Relaxed structures from a DFT study of interstitial H near the interface of SiO2 on the polar faces of 4H-SiC (model 3)

They can include metastable forms and reference structures, such as a clean host or a free molecule. Learned potentials proposed many of the starting structures, and made any amorphous part.

A periodic cell (C91H9O62Si119, charge -1), relaxed in r2SCAN:
281
Lattice="11.0972 0 0 -0.4268 11.089 0 -0.2774 0.1456 26.3739" pbc="T T T"
C 4.117 4.494 0.584
C 3.268 7.484 0.574
C 0.034 0.053 0.736
C 8.027 0.788 0.66
C 5.026 1.526 0.686
C 1.954 2.184 0.74
C 10.125 3.012 0.716
C 7.132 3.765 0.664
C 1.149 5.221 0.73
C 6.308 6.709 0.745
C 5.504 9.645 0.664
C 9.293 5.968 0.78
C 0.329 8.174 0.778
C 8.505 8.982 0.808
C 2.411 10.411 0.829
Si 3.712 2.753 1.222
Si 2.862 5.739 1.25
Si 9.767 1.263 1.264
Si 6.734 2.028 1.298
Si 0.722 3.498 1.325
Si 8.845 4.243 1.31
Si 5.844 4.981 1.289
Si 8.025 7.204 1.332
Si 5.007 7.94 1.287
Si 4.186 10.884 1.271
Si -0.109 6.457 1.356
Si 2.026 8.657 1.362
Si 10.225 9.446 1.395
Si 7.17 10.184 1.358
Si 1.621 0.544 1.609
C 9.727 1.276 3.189
C 6.725 2.022 3.187
C 3.72 2.761 3.151
C 0.745 3.498 3.217
C 8.852 4.237 3.203
C 5.856 4.98 3.18
C 2.882 5.73 3.163
C -0.099 6.459 3.238
C 8.014 7.216 3.217
C 5.007 7.941 3.185
C 2.037 8.666 3.248
C 7.163 10.163 3.229
C 4.167 10.888 3.186
C 10.174 9.426 3.272
C 1.612 0.543 3.398
Si 6.299 0.298 3.841
Si 8.437 2.509 3.829
Si 5.435 3.256 3.811
Si 2.457 4.001 3.819
Si 7.574 5.475 3.828
Si 4.582 6.215 3.821
Si 6.721 8.432 3.84
Si 3.342 1.048 3.877
Si 0.309 1.793 3.899
Si 10.563 4.736 3.852
Si 1.609 6.944 3.862
Si 9.724 7.696 3.87
Si 3.741 9.169 3.852
Si 0.765 9.886 3.937
Si 8.877 10.653 3.865
C 6.301 0.295 5.733
C 8.437 2.512 5.726
C 5.443 3.256 5.71
C 2.463 4 5.722
C 10.573 4.739 5.744
C 7.578 5.476 5.723
C 4.588 6.217 5.717
C 6.722 8.429 5.733
C 3.74 9.174 5.746
C 3.329 1.045 5.762
C 0.321 1.787 5.777
C 1.612 6.951 5.753
C 9.72 7.696 5.759
C 0.761 9.901 5.808
C 8.869 10.648 5.756
Si 6.725 2.022 6.35
Si 5.867 4.984 6.345
Si 1.611 0.553 6.404
Si 9.713 1.285 6.383
Si 3.742 2.773 6.367
Si 0.759 3.514 6.383
Si 8.864 4.243 6.354
Si 2.889 5.721 6.37
Si -0.095 6.465 6.384
Si 8.008 7.201 6.364
Si 5.016 7.937 6.367
Si 2.042 8.67 6.406
Si 10.144 9.416 6.41
Si 7.157 10.151 6.37
Si 4.172 10.895 6.381
C 6.725 2.018 8.23
C 3.737 2.772 8.246
C 8.874 4.248 8.232
C 5.865 4.986 8.228
C 8.015 7.204 8.243
C 1.607 0.555 8.294
C 9.719 1.281 8.254
C 0.764 3.513 8.267
C 2.887 5.724 8.256
C -0.088 6.476 8.269
C 5.014 7.936 8.252
C 2.038 8.677 8.29
C 10.146 9.422 8.297
C 7.159 10.144 8.256
C 4.165 10.893 8.26
Si 7.158 3.753 8.838
Si 10.991 0.061 8.938
Si 8.016 0.785 8.874
Si 5.007 1.537 8.879
Si 2.043 2.283 8.925
Si 10.149 3.003 8.88
Si 4.155 4.488 8.89
Si 1.184 5.24 8.912
Si 9.301 5.98 8.88
Si 6.31 6.713 8.868
Si 3.31 7.44 8.919
Si 0.332 8.198 8.944
Si 8.444 8.917 8.921
Si 5.447 9.661 8.89
Si 2.46 10.403 8.922
C 8.017 0.777 10.748
C 7.162 3.756 10.697
C 6.319 6.716 10.742
C -0.113 0.07 10.844
C 4.999 1.536 10.759
C 2.047 2.29 10.827
C 10.152 2.996 10.754
C 4.148 4.489 10.778
C 1.18 5.246 10.801
C 9.318 5.985 10.759
C 3.305 7.436 10.819
C 8.454 8.907 10.829
C 5.445 9.658 10.773
C 2.456 10.408 10.812
C 0.338 8.214 10.855
Si 6.727 2.024 11.297
Si 8.882 4.247 11.315
Si 5.875 4.986 11.312
Si 0.742 3.521 11.425
Si 8.025 7.16 11.439
Si 5.026 7.923 11.393
Si 7.159 10.144 11.397
Si 4.168 10.897 11.41
Si 1.606 0.564 11.457
Si 9.685 1.304 11.466
Si 3.762 2.779 11.485
Si 2.875 5.707 11.475
Si -0.083 6.481 11.459
Si 2.054 8.694 11.492
Si 10.149 9.441 11.515
C 6.724 2.004 13.104
C 8.905 4.26 13.13
C 5.859 4.993 13.125
C 1.606 0.589 13.325
C 0.714 3.54 13.282
C 5.035 7.892 13.261
C 7.148 10.123 13.268
C 4.185 10.895 13.296
C 9.646 1.322 13.412
C 2.874 5.692 13.409
C -0.062 6.497 13.361
C 8.029 7.117 13.362
C 2.084 8.713 13.42
C 3.793 2.784 13.452
C 10.152 9.464 13.46
Si 6.324 0.34 13.781
Si 6.745 8.362 13.847
Si 0.291 1.838 13.945
Si 8.294 2.665 13.879
Si 5.644 3.306 13.897
Si 10.519 4.771 13.89
Si 7.54 5.27 13.885
Si 4.63 6.149 13.858
Si 3.337 1.034 13.956
Si 1.648 6.985 14.031
Si 9.722 7.689 14.009
Si 3.853 9.165 13.967
Si 0.805 9.983 14.048
Si 8.792 10.674 14.013
Si 2.387 3.938 14.065
C 7.164 3.741 15.114
O 6.447 0.554 15.398
O 0.313 1.965 15.525
O 10.155 4.936 15.489
O 4.847 5.96 15.471
H 9.712 7.675 15.489
O 6.705 8.26 15.472
O 3.323 0.851 15.579
O 4.225 9.133 15.596
O 8.458 10.661 15.645
O 2.089 3.745 15.653
O 1.728 7.13 15.674
O 0.999 10.135 15.686
H 7.173 3.74 16.199
Si 5.545 8.743 16.498
Si 7.111 11.095 16.459
Si 2.298 0.101 16.609
Si 1.155 2.735 16.844
Si 10.422 4.839 17.087
Si 4.704 6.048 17.069
Si 1.819 6.664 17.226
O 6.296 9.948 17.288
O 1.476 1.187 17.436
O 10.768 3.331 17.444
O 7.91 1.199 17.462
O 0.582 5.734 17.53
O 3.185 5.876 17.511
O 5.221 7.529 17.513
O 5.529 4.868 17.784
O 2.747 10.454 17.764
H 1.994 3.375 17.898
O 9.265 5.576 17.984
O 1.772 7.797 18.39
Si 7.618 1.677 18.951
O 7.063 3.192 19.005
Si 5.738 4.102 19.186
Si 9.601 6.287 19.416
O 10.482 7.664 19.436
Si 2.59 10.514 19.369
O 4.495 3.16 19.609
O 6.539 0.695 19.683
Si 0.9 8.204 19.695
O 9.004 1.602 19.785
O 1.176 9.808 19.817
O 3.845 9.608 19.896
O 3.09 0.918 20.024
O 8.168 6.694 20.034
O 5.978 5.211 20.34
O 10.385 5.17 20.32
O 5.868 7.865 20.527
Si 3.848 2.169 20.72
Si 6.761 6.548 20.792
Si 4.771 8.942 21.031
O 1.348 7.606 21.155
Si 6.278 0.609 21.29
Si 9.053 1.692 21.386
O 5.02 1.546 21.664
O 2.92 3.045 21.716
O 5.582 10.166 21.746
O 9.422 3.186 21.837
Si 10.354 4.502 21.785
O 10.126 0.658 22.004
O 7.604 1.237 21.987
O 3.799 8.153 22.048
O 2.82 5.704 22.08
Si 2.464 7.277 22.277
O 0.701 4.166 22.406
O 7.09 6.37 22.378
Si 2.306 4.254 22.584
O 9.647 5.57 22.756
O 8.734 9.633 23.251
Si 8.259 5.99 23.415
Si 9.496 11.054 23.437
O 2.009 7.59 23.847
O -0.132 11.01 24.11
O 2.716 4.18 24.174
O 8.661 7.271 24.301
Si 8.054 8.734 24.413
O 9.03 0.828 24.465
O 7.793 4.896 24.488
O 6.447 8.614 24.516
O 5.289 4.145 24.594
O 7.133 2.425 24.657
O 4.075 6.407 24.747
O 3.954 9.113 24.678
O 5.958 11.1 24.658
Si 3.161 7.73 25.033
Si 3.915 4.821 25.084
Si 7.59 0.989 25.181
Si 6.764 3.879 25.184
Si 5.381 9.672 25.182
Si 0.818 0.39 25.554
O 1.358 1.965 25.692
O 8.54 9.431 25.782
O 1.744 10.548 25.778
H 4.757 1.654 25.961
H 9.881 3.182 25.992
H 0.817 5.36 26.005
H 6.049 6.854 26.024
H 9.05 6.128 26.065
H 0.051 8.331 26.054

A periodic cell (C91H9O62Si119, charge -1), relaxed in r2SCAN:
281
Lattice="11.0972 0 0 -0.4268 11.089 0 -0.2774 0.1456 26.3739" pbc="T T T"
C 4.128 4.498 0.6
C 3.275 7.486 0.577
C 0.04 0.053 0.737
C 8.035 0.789 0.661
C 5.032 1.526 0.687
C 1.961 2.184 0.74
C 10.131 3.013 0.717
C 7.138 3.765 0.668
C 1.157 5.221 0.732
C 6.315 6.709 0.749
C 5.511 9.646 0.665
C 9.3 5.967 0.781
C 0.334 8.174 0.779
C 8.512 8.983 0.808
C 2.417 10.411 0.83
Si 3.718 2.753 1.224
Si 9.774 1.264 1.265
Si 6.74 2.027 1.299
Si 0.728 3.498 1.324
Si 8.851 4.243 1.312
Si 5.853 4.982 1.297
Si 2.868 5.741 1.256
Si 8.031 7.204 1.333
Si 5.014 7.941 1.289
Si 4.191 10.885 1.271
Si -0.103 6.456 1.356
Si 2.031 8.658 1.363
Si 10.23 9.446 1.395
Si 7.176 10.184 1.358
Si 1.627 0.544 1.609
C 9.73 1.275 3.189
C 6.728 2.02 3.188
C 3.724 2.759 3.153
C 0.748 3.497 3.217
C 8.856 4.235 3.205
C 5.861 4.979 3.186
C 2.886 5.729 3.167
C -0.096 6.458 3.239
C 8.018 7.215 3.218
C 5.011 7.94 3.186
C 2.04 8.665 3.249
C 7.166 10.162 3.229
C 4.17 10.887 3.187
C 10.177 9.425 3.271
C 1.615 0.542 3.398
Si 6.302 0.297 3.841
Si 8.44 2.508 3.829
Si 5.438 3.254 3.812
Si 2.459 3.999 3.819
Si 7.578 5.474 3.83
Si 4.585 6.214 3.823
Si 6.725 8.431 3.84
Si 3.345 1.046 3.877
Si 0.312 1.792 3.898
Si 10.566 4.734 3.852
Si 1.611 6.942 3.862
Si 9.727 7.695 3.87
Si 3.744 9.167 3.852
Si 0.768 9.885 3.936
Si 8.88 10.651 3.865
C 6.302 0.292 5.732
C 8.437 2.509 5.727
C 5.443 3.252 5.711
C 2.463 3.996 5.722
C 10.573 4.736 5.744
C 7.579 5.473 5.724
C 4.588 6.215 5.719
C 6.724 8.427 5.732
C 3.741 9.171 5.745
C 3.33 1.042 5.761
C 0.32 1.785 5.776
C 1.612 6.948 5.753
C 9.72 7.692 5.759
C 0.761 9.899 5.806
C 8.869 10.645 5.755
Si 5.867 4.981 6.346
Si 1.611 0.55 6.402
Si 9.712 1.282 6.381
Si 6.724 2.018 6.35
Si 3.742 2.769 6.366
Si 0.758 3.51 6.381
Si 8.864 4.24 6.355
Si 2.888 5.717 6.37
Si -0.095 6.461 6.383
Si 8.009 7.198 6.364
Si 5.017 7.935 6.366
Si 2.041 8.667 6.403
Si 10.143 9.413 6.408
Si 7.156 10.148 6.37
Si 4.173 10.892 6.38
C 6.721 2.013 8.232
C 3.734 2.766 8.244
C 8.871 4.243 8.234
C 5.863 4.981 8.228
C 8.013 7.199 8.243
C 5.014 7.933 8.249
C 1.603 0.551 8.29
C 9.715 1.278 8.253
C 0.761 3.509 8.266
C 2.884 5.718 8.255
C -0.091 6.47 8.268
C 2.035 8.672 8.286
C 10.142 9.416 8.293
C 7.156 10.14 8.256
C 4.163 10.889 8.258
Si 7.154 3.748 8.838
Si 10.986 0.055 8.932
Si 8.011 0.78 8.875
Si 5.003 1.532 8.88
Si 2.041 2.28 8.921
Si 10.147 2.998 8.879
Si 4.153 4.481 8.888
Si 1.179 5.234 8.91
Si 9.299 5.976 8.881
Si 6.307 6.708 8.868
Si 3.31 7.435 8.911
Si 0.328 8.192 8.94
Si 8.44 8.912 8.92
Si 5.443 9.657 8.89
Si 2.458 10.4 8.915
C 7.157 3.749 10.698
C 6.314 6.71 10.742
C 10.975 0.061 10.833
C 8.008 0.77 10.75
C 4.992 1.531 10.762
C 2.042 2.286 10.822
C 10.146 2.989 10.756
C 4.144 4.479 10.776
C 1.174 5.237 10.803
C 9.315 5.979 10.762
C 3.303 7.431 10.803
C 0.332 8.205 10.849
C 8.446 8.901 10.825
C 5.437 9.653 10.774
C 2.452 10.406 10.8
Si 6.718 2.018 11.3
Si 8.875 4.242 11.313
Si 5.869 4.98 11.312
Si 1.598 0.556 11.441
Si 0.738 3.511 11.421
Si 8.019 7.155 11.438
Si 5.019 7.918 11.393
Si 7.15 10.136 11.4
Si 4.159 10.893 11.417
Si 9.677 1.293 11.459
Si 3.754 2.768 11.49
Si 2.875 5.706 11.455
Si -0.086 6.476 11.462
Si 2.053 8.691 11.472
Si 10.141 9.432 11.51
C 6.713 1.997 13.108
C 8.897 4.252 13.128
C 5.85 4.985 13.126
C 1.585 0.578 13.292
C 0.709 3.523 13.297
C 5.025 7.887 13.262
C 7.136 10.114 13.271
C 4.172 10.894 13.302
C 9.635 1.312 13.414
C 2.872 5.695 13.38
C -0.061 6.488 13.38
C 8.023 7.108 13.36
C 2.086 8.713 13.37
C 10.142 9.452 13.445
C 3.776 2.772 13.474
Si 6.308 0.332 13.79
Si 0.286 1.796 13.903
Si 8.28 2.658 13.879
Si 5.632 3.298 13.903
Si 10.506 4.76 13.884
Si 7.531 5.265 13.882
Si 4.625 6.146 13.855
Si 6.735 8.351 13.851
Si 3.297 1.002 14.002
Si 2.398 3.966 14.017
Si 1.668 7.008 14.003
Si 9.715 7.689 14.007
Si 3.837 9.167 13.972
Si 0.812 9.97 14.044
Si 8.784 10.654 14.011
C 7.155 3.737 15.115
O 6.446 0.549 15.405
O 0.328 1.893 15.526
O 10.133 4.836 15.499
O 4.805 5.925 15.471
H 9.7 7.666 15.488
O 6.695 8.229 15.475
O 3.185 0.784 15.58
O 2.068 3.886 15.644
O 1.881 7.214 15.624
O 4.227 9.126 15.593
O 1.035 10.099 15.63
O 8.453 10.651 15.643
H 7.162 3.737 16.201
Si 5.532 8.727 16.497
Si 7.107 11.078 16.464
Si 1.199 2.809 16.575
Si 2.076 0.197 16.795
Si 10.497 4.949 17.07
Si 4.661 6.028 17.07
Si 1.863 6.814 17.19
O 6.299 9.923 17.287
O 2.083 1.84 17.44
O 0.493 6.057 17.376
O 7.914 1.176 17.474
O 0.078 3.555 17.497
O 3.129 5.871 17.513
O 5.188 7.508 17.505
H 0.372 11.04 17.538
O 5.467 4.84 17.79
O 2.761 10.604 17.832
O 9.314 5.505 18.041
O 1.852 7.884 18.404
Si 7.609 1.665 18.958
O 7.035 3.174 18.986
Si 5.721 4.095 19.198
Si 9.653 6.286 19.448
O 10.539 7.66 19.445
Si 2.622 10.541 19.42
O 6.551 0.681 19.711
O 4.481 3.177 19.674
Si 0.95 8.229 19.717
O 9.006 1.63 19.78
O 3.888 9.618 19.912
O 1.227 9.816 19.916
O 8.214 6.696 20.045
O 3.103 0.91 20.156
O 6.012 5.226 20.317
O 10.446 5.178 20.353
O 5.915 7.88 20.526
Si 3.874 2.17 20.797
Si 6.795 6.555 20.787
Si 4.806 8.945 21.041
O 1.397 7.565 21.15
Si 6.306 0.606 21.322
Si 9.08 1.696 21.383
O 5.078 1.571 21.715
O 2.948 3.034 21.803
O 9.454 3.187 21.84
Si 10.384 4.503 21.814
O 5.607 10.165 21.779
O 10.152 0.658 21.997
O 7.643 1.23 21.999
O 2.861 5.688 22.112
O 3.844 8.133 22.053
Si 2.506 7.264 22.283
O 0.723 4.17 22.45
O 7.108 6.366 22.374
Si 2.325 4.255 22.637
O 9.659 5.565 22.777
O 8.742 9.638 23.249
Si 8.267 5.992 23.423
Si 9.51 11.057 23.432
O 2.034 7.586 23.847
O -0.121 11.008 24.11
O 2.709 4.198 24.231
O 8.671 7.277 24.302
Si 8.062 8.74 24.411
O 9.044 0.831 24.463
O 7.79 4.908 24.498
O 6.456 8.616 24.517
O 5.291 4.137 24.604
O 7.151 2.43 24.659
O 3.963 9.118 24.682
O 5.97 11.104 24.66
O 4.102 6.413 24.763
Si 3.177 7.732 25.038
Si 3.93 4.83 25.109
Si 7.604 0.992 25.181
Si 6.769 3.879 25.189
Si 5.391 9.676 25.183
Si 0.825 0.389 25.554
O 1.365 1.964 25.693
O 8.546 9.436 25.782
O 1.75 10.547 25.779
H 4.762 1.655 25.962
H 9.886 3.182 25.992
H 0.828 5.361 26.007
H 6.056 6.853 26.028
H 9.056 6.128 26.066
H 0.057 8.331 26.055

A periodic cell (C91H9O62Si119, charge -1), relaxed in r2SCAN:
281
Lattice="11.0972 0 0 -0.4268 11.089 0 -0.2774 0.1456 26.3739" pbc="T T T"
C 4.115 4.501 0.617
C 3.27 7.485 0.578
C 0.034 0.055 0.745
C 8.027 0.791 0.66
C 5.022 1.529 0.694
C 1.952 2.186 0.745
C 10.123 3.017 0.717
C 7.122 3.764 0.67
C 1.149 5.226 0.738
C 5.501 9.65 0.668
C 9.29 5.973 0.773
C 6.307 6.711 0.758
C 0.33 8.178 0.782
C 8.506 8.975 0.807
C 2.413 10.414 0.842
Si 3.71 2.757 1.231
Si 9.766 1.267 1.262
Si 6.732 2.029 1.3
Si 0.72 3.503 1.324
Si 8.838 4.247 1.302
Si 5.842 4.984 1.3
Si 2.86 5.745 1.262
Si 8.023 7.205 1.338
Si 5.006 7.944 1.289
Si 7.171 10.185 1.349
Si 4.186 10.888 1.277
Si -0.112 6.461 1.352
Si 2.027 8.659 1.363
Si 10.223 9.448 1.395
Si 1.619 0.547 1.615
C 9.725 1.284 3.191
C 6.723 2.027 3.192
C 3.717 2.766 3.162
C 0.742 3.506 3.22
C 8.849 4.245 3.203
C 5.854 4.987 3.192
C 2.878 5.739 3.176
C -0.104 6.467 3.241
C 8.012 7.221 3.225
C 5.005 7.948 3.191
C 7.163 10.168 3.227
C 4.165 10.895 3.194
C 2.035 8.672 3.254
C 10.172 9.432 3.275
C 1.61 0.55 3.405
Si 6.299 0.304 3.84
Si 8.435 2.517 3.827
Si 5.433 3.262 3.813
Si 2.453 4.009 3.821
Si 7.572 5.481 3.831
Si 4.579 6.223 3.826
Si 6.719 8.439 3.84
Si 3.34 1.055 3.88
Si 0.307 1.801 3.898
Si 10.559 4.744 3.85
Si 1.604 6.952 3.865
Si 9.721 7.703 3.872
Si 3.739 9.175 3.854
Si 0.763 9.893 3.938
Si 8.876 10.66 3.863
C 6.299 0.304 5.735
C 8.434 2.524 5.728
C 5.439 3.266 5.715
C 2.458 4.011 5.727
C 10.569 4.751 5.747
C 7.575 5.486 5.729
C 4.583 6.228 5.724
C 6.718 8.438 5.736
C 3.326 1.056 5.767
C 0.318 1.799 5.78
C 1.607 6.962 5.759
C 9.717 7.706 5.765
C 3.736 9.184 5.751
C 0.758 9.912 5.812
C 8.866 10.659 5.757
Si 6.722 2.034 6.346
Si 5.863 4.995 6.346
Si 1.608 0.565 6.402
Si 9.71 1.297 6.38
Si 3.738 2.786 6.366
Si 0.754 3.526 6.382
Si 8.861 4.255 6.354
Si 2.884 5.732 6.373
Si -0.099 6.476 6.387
Si 8.005 7.212 6.365
Si 5.011 7.947 6.369
Si 2.038 8.681 6.408
Si 10.14 9.427 6.409
Si 7.154 10.16 6.367
Si 4.169 10.905 6.379
C 6.72 2.035 8.227
C 3.731 2.788 8.247
C 8.87 4.264 8.236
C 5.86 5.001 8.232
C 8.011 7.218 8.25
C 1.603 0.569 8.295
C 9.715 1.296 8.255
C 0.76 3.529 8.271
C 2.881 5.739 8.264
C -0.093 6.49 8.278
C 5.008 7.949 8.257
C 2.033 8.689 8.296
C 10.142 9.434 8.3
C 7.156 10.155 8.254
C 4.161 10.907 8.26
Si 7.154 3.771 8.836
Si 10.987 0.073 8.932
Si 8.006 0.799 8.862
Si 5.002 1.554 8.87
Si 2.039 2.299 8.92
Si 10.144 3.02 8.877
Si 4.151 4.505 8.89
Si 1.179 5.255 8.917
Si 9.297 5.996 8.886
Si 6.306 6.728 8.871
Si 3.305 7.454 8.925
Si 0.327 8.212 8.949
Si 8.441 8.931 8.923
Si 5.443 9.674 8.884
Si 2.455 10.417 8.917
C 8 0.792 10.731
C 4.992 1.558 10.749
C 7.159 3.779 10.696
C 6.314 6.736 10.748
C 10.98 0.085 10.842
C 2.042 2.308 10.827
C 10.145 3.015 10.754
C 4.143 4.509 10.782
C 1.174 5.263 10.816
C 9.314 6.006 10.771
C 3.296 7.453 10.833
C 8.451 8.926 10.836
C 5.44 9.673 10.765
C 2.452 10.426 10.809
C 0.332 8.231 10.868
Si 6.72 2.046 11.283
Si 8.877 4.269 11.318
Si 5.871 5.008 11.316
Si 1.604 0.579 11.445
Si 9.664 1.315 11.431
Si 0.737 3.537 11.419
Si 8.018 7.182 11.449
Si 5.021 7.944 11.395
Si 7.151 10.162 11.392
Si 4.169 10.917 11.389
Si 3.759 2.8 11.475
Si 2.872 5.723 11.487
Si -0.088 6.5 11.475
Si 2.046 8.717 11.499
Si 10.145 9.46 11.526
C 6.714 2.033 13.087
C 8.903 4.285 13.137
C 5.852 5.019 13.129
C 1.605 0.613 13.324
C 9.611 1.33 13.35
C 0.708 3.544 13.294
C 5.025 7.92 13.261
C 7.137 10.145 13.261
C 4.187 10.921 13.262
C 2.869 5.702 13.443
C -0.062 6.515 13.393
C 8.021 7.143 13.377
C 2.078 8.749 13.43
C 3.79 2.807 13.452
C 10.15 9.49 13.49
Si 6.32 0.371 13.77
Si 0.239 1.819 13.846
Si 3.359 1.051 13.928
Si 8.279 2.686 13.867
Si 5.647 3.332 13.899
Si 10.513 4.785 13.897
Si 7.531 5.293 13.896
Si 4.637 6.181 13.88
Si 6.732 8.392 13.859
Si 9.713 7.711 14.03
Si 3.851 9.204 13.955
Si 8.77 10.698 14.011
Si 2.388 3.938 14.055
Si 1.658 7.021 14.053
Si 0.807 10.02 14.082
C 7.161 3.757 15.113
O 6.44 0.617 15.376
O 3.421 0.858 15.545
O 0.095 1.871 15.455
O 10.215 4.84 15.521
O 4.885 6.041 15.478
H 9.701 7.678 15.512
O 6.685 8.326 15.481
O 4.214 9.238 15.574
O 8.442 10.741 15.637
O 2.042 3.644 15.678
O 1.803 7.208 15.684
O 1.023 10.26 15.723
H 7.139 3.749 16.198
Si 7.523 0.101 16.465
Si 1.013 2.649 16.533
Si 5.522 8.841 16.497
Si 2.415 0.176 16.619
Si 10.529 4.885 17.112
Si 4.788 6.121 17.1
Si 1.923 6.723 17.236
O 1.705 1.452 17.347
O 6.28 10.038 17.278
O 7.902 1.287 17.461
O -0.016 3.415 17.513
O 0.652 5.824 17.48
O 3.244 5.849 17.473
O 5.124 7.666 17.506
O 5.739 5.088 17.801
O 2.727 10.538 17.84
H 5.406 2.849 17.89
O 9.351 5.515 18.014
O 1.858 7.819 18.42
Si 7.633 1.687 18.996
Si 5.713 3.872 18.989
O 7.248 3.217 19.267
O 10.532 7.615 19.435
Si 9.618 6.25 19.463
Si 2.598 10.516 19.464
O 6.532 0.683 19.684
Si 0.937 8.178 19.72
O 9.052 1.419 19.763
O 1.174 9.788 19.849
O 4.421 3.244 19.888
O 3.838 9.573 19.929
O 8.181 6.647 20.033
O 3.072 0.9 20.135
O 5.956 5.103 20.218
O 10.431 5.147 20.355
O 5.862 7.779 20.441
Si 6.708 6.403 20.69
Si 3.856 2.142 20.878
Si 4.812 8.858 21.009
O 1.4 7.559 21.159
Si 6.3 0.539 21.292
Si 9.084 1.6 21.356
O 5.644 10.074 21.714
O 5.033 1.423 21.752
O 9.447 3.103 21.771
Si 10.337 4.439 21.802
O 10.179 0.615 22.018
O 7.646 1.143 21.984
O 2.881 2.895 21.95
O 3.853 8.064 22.049
O 2.814 5.617 22.115
O 7.026 6.299 22.309
Si 2.511 7.204 22.281
O 0.67 4.135 22.471
Si 2.273 4.193 22.674
O 9.567 5.463 22.766
O 8.733 9.625 23.256
Si 8.175 5.96 23.364
Si 9.51 11.031 23.448
O 2.043 7.548 23.846
O -0.123 10.975 24.133
O 8.631 7.248 24.223
O 2.639 4.215 24.28
Si 8.052 8.711 24.4
O 9.048 0.808 24.482
O 7.682 4.951 24.511
O 6.447 8.615 24.539
O 5.223 4.049 24.63
O 7.176 2.438 24.655
O 3.957 9.107 24.682
O 5.96 11.107 24.664
O 4.115 6.391 24.776
Si 3.183 7.713 25.031
Si 3.896 4.812 25.121
Si 7.601 0.992 25.174
Si 6.726 3.867 25.186
Si 5.38 9.678 25.182
Si 0.823 0.385 25.561
O 1.357 1.963 25.701
O 8.568 9.378 25.78
O 1.752 10.551 25.792
H 4.749 1.658 25.969
H 9.88 3.186 25.992
H 0.825 5.365 26.012
H 6.053 6.851 26.037
H 9.037 6.139 26.056
H 0.053 8.337 26.058
